DFT results

TaN (P-6m2, No. 187), unsupported (10-10) film with a thickness of 3.05 nm, made, Ta-terminated upper face, dissimilar lower face, 24 atomic layers, I ∥ [1-210] at 300 K by r2SCAN (remark: not checked against measurements) -> ballistic conductance per width 10.4 G₀/nm, ballistic conductance per cross-sectional area 0.265 ×10¹⁵ S/m², ratio to the bulk's ballistic conductance per area 7.40, ratio to the bulk's conductivity (at the same constant relaxation time) 7.54
2×1-reconstructed Ge(100) slab with both atoms of every dimer singly Cl-terminated, N atom (in C8H24HfN4; bonded to 2 C and Hf; one of 3 alike) of reacted Hf(NMe2)4 (turned into C8H24ClHfN4 (with Cl from the slab, on Ge)), surface concentration Γ = 0.78 nm⁻² by r2SCAN on r2SCAN+rVV10 geometries (remark: other products may be lower) -> Bader charge of N (ground state) -1.29 e, Bader charge of N (with the core hole, counting its charge) -1.20 e, adsorbate's gain of Bader electrons with the core hole (which overstates the charge transfer) 0.18, range of the initial-state N 1s shifts over the like atoms (highest less lowest) 0.30 eV
non-crystalline Ga-Zn oxide of metal composition Ga:Zn = 1:5, O atom (neighbours Zn at 1.94 Å (which has 4 O), Zn at 1.97 Å (4 O), Zn at 2.03 Å (4 O), Zn at 2.07 Å (5 O)), defect-free, melt-quenched sample 4, broadened by 1 eV, energy scale aligned to the experimental peak of ZnO by r2SCAN with half a core hole (remark: such values missed their lab check; a learned potential made the glass) -> onset of the O K-edge absorption (where the cross-section reaches 0.25 Mb) 531.87 eV, centroid of the O K-edge absorption (over 528 to 548 eV) 538.74 eV, peak energy of the O K-edge absorption (1st of 3 peaks) 535.2 eV, peak energy of the O K-edge absorption (2nd of 3 peaks) 537.7 eV, peak energy of the O K-edge absorption (3rd of 3 peaks) 541.9 eV
aqueous [Au(C10H13N2O8)(OH)]³⁻ ion, linear, singlet, ligand bound by 1 carboxyl O, protonated at amine N; ligand, in any protonation state: ethylenediaminetetraacetate by ωB97M-V/SMD//B3LYP-D4 with 12 explicit outer waters -> total intrinsic atomic orbital charge on the outer waters -0.83 e
interstitial Cu near the interface of amorphous Al2O3 on amorphous InGaZnO4, 1.2 Å into the amorphous InGaZnO4 from interface 1, bonded to 4 O at charge +3, bonded to 3 O at charge +1 by TASK (remark: one site in one model; shallow levels aren't counted) -> stable charge with the Fermi level at the VBM of amorphous InGaZnO4 2 e, stable charge with the Fermi level at the CBM of amorphous InGaZnO4 1 e
α-In2Se3-type monolayer of GaInSe3 (Se-Ga-Se-In-Se from the bottom), a polar AbBaC stacking with its lattice relaxed independently, compared with the polar form whose tetrahedral metal is at the bottom by LDA (remark: not checked against measurements) -> energy relative to the polar form 9.46 meV per 5-atom cell
InGaZnO4 (R3m, No. 160), mode I cleavage on (0001), cation-ordered R3m, cut at an interlayer spacing of 1.96 Å, O termination opposite Ga plus O termination by r2SCAN (remark: on a k-mesh that may miss the band edges) -> calculated band gap (at a rigid opening of 0.15 Å) 1.36 eV, calculated band gap (at a rigid opening of 0.3 Å) 0.93 eV, calculated band gap (at a rigid opening of 0.45 Å) 0.49 eV, calculated band gap (at a rigid opening of 0.5 Å) 0.34 eV, calculated band gap (at a rigid opening of 0.6 Å) 0.11 eV, calculated band gap (at a rigid opening of 0.8 Å) 0.00 eV
3/4-ML Cl-covered GaN(0001) (ML = one Cl per top Ga), reaction Ga* + Cl* + NH3(g) → Ga(NH2)* + HCl(g) at a top Ga atom (originally bonded to 3 N and 2 Cl), in-plane supercell area: 1.05 nm2 by ωB97M-V//r2SCAN+rVV10 (remark: not checked against measurements; the polar slab has an unscreened field) -> reaction energy of the ligand's uptake 0.15 eV